According to PBE+D3(BJ), ordered In₀.₅Ga₀.₅Se in #160 (-1.6% biaxial strain in the (0001) plane) has a theoretical bandgap of 0.66 eV.
According to PBE0@PBE, ordered MoS₀.₇₅Se₁.₂₅ in #156 (+1.6% biaxial strain in the (0001) plane) has a theoretical bandgap of 1.54 eV.
According to PBEsol, ordered Ba₀.₅Sr₀.₅Zr₀.₅Hf₀.₅O₃ in #216 has a theoretical bandgap of 3.38 eV.
At the HSE06@PBE level, ordered In₀.₅GaAl₀.₅O₃ in #8 (+1.5% biaxial strain in the (010) plane) shows a theoretical bandgap of 3.41 eV.